At the PBEsol ΔSCF on r2SCAN+rVV10 geometries level, a surface Mo atom (bonded to 10 Mo, and to C of the adsorbate; level with the adsorbate-free surface's top heavy atom) beside intact adsorbed CO2 on adsorbate-free Mo(110) (coverage 0.89 per nm²) (remark: at best metastable, as a reacted form is lower) shows a Mo 3d5/2 binding energy (referenced to the Fermi level, calibrated to one measured line) of 227.60 eV and a binding energy offset of the molybdenum 3d5/2 photoemission peak from the substrate's own peak of -0.30 eV.